Simulation summary

[DFT-PBEsol] intermetallic Cs2AuBi [Cmcm]: cell volume per atom = 42.3 Å^3/atom
[DFT-PBEsol] Ag2ZnSnS4 (silver zinc tin sulfide) [Fmm2]: cell volume per atom = 22.2 Å^3/atom
[GAM] FrAg2CuS2 (francium silver copper sulfide) [C2/m]: cell volume per atom = 34.1 Å^3/atom
[PET-OMat-S (machine-learned potential)] intermetallic SrAg2Pt [Cmcm]: cell volume per atom = 22.8 Å^3/atom